{"formula": "MgYAl4", "case": "(100) film, ~9 Å slab cut parallel to {11-20} of the hexagonal parent structure, with Zn occupying the outermost Mg sites", "xc": "HSE06", "work function [eV]": 4.08}
{"formula": "TiMo3", "sg": "No. 225", "case": "(110) face, t_film = 11.0 Å", "xc": "r2SCAN+SOC", "work function [eV]": 4.51}
{"formula": "LaPd2Ga", "sg": "No. 194", "case": "(10-10) face, t_film = 3.8 Å", "xc": "HSE06", "remark": "doubtful", "work function [eV]": 3.15}
{"formula": "TaMo3CN", "sg": "No. 44", "case": "(100) face, t_film = 6.4 Å", "xc": "PBEsol", "work function [eV]": 4.19}
{"formula": "HfCuGeSi", "sg": "No. 129", "case": "(100) face, t_film = 11.1 Å", "xc": "PBEsol", "work function [eV]": 4.44}
{"formula": "Ti3In", "sg": "No. 221", "case": "(111) face, t_film = 11.9 Å", "xc": "vdW-DF3-opt2", "work function [eV]": 4.51}
{"formula": "Pd2Au8Ag", "sg": "No. 12", "case": "(100) face, t_film = 14.0 Å", "xc": "HSE06", "work function [eV]": 4.85}
{"formula": "Pd3Te4", "sg": "R-3m", "case": "(10-11) surface, 10.5 Å film", "xc": "LDA", "work function [eV]": 4.88}
{"formula": "SrAuIn", "sg": "No. 62", "case": "(100) face, t_film = 15.3 Å", "xc": "HSE12s", "work function [eV]": 3.77}
{"formula": "MgAg3ZnGa", "sg": "No. 11", "case": "(100) face, t_film = 7.4 Å", "xc": "r2SCAN+SOC", "work function [eV]": 4.16}
{"formula": "YTi2Al4", "sg": "No. 139", "case": "(100) face, t_film = 3.4 Å", "xc": "PBEsol", "work function [eV]": 4.48}
{"formula": "Sc4RhAu2Ag", "sg": "No. 166", "case": "(11-20) face, t_film = 4.7 Å", "xc": "HSE06", "work function [eV]": 3.43}
{"formula": "Rb4PtAs2", "sg": "No. 166", "case": "(11-20) face, t_film = 11.6 Å", "xc": "MS-B86bl", "work function [eV]": 1.83}
{"formula": "Hf4PdCu", "sg": "No. 123", "case": "(110) face, t_film = 4.5 Å", "xc": "r2SCAN", "work function [eV]": 3.85}
{"formula": "Hf4VC5", "sg": "I4/mmm", "case": "(110) surface, 9.1 Å film", "xc": "r2SCAN+SOC", "work function [eV]": 3.78}
{"formula": "NiAg2Cu4", "sg": "No. 160", "case": "(11-20) face, t_film = 6.6 Å", "xc": "HSEsol", "remark": "doubtful", "work function [eV]": 4.22}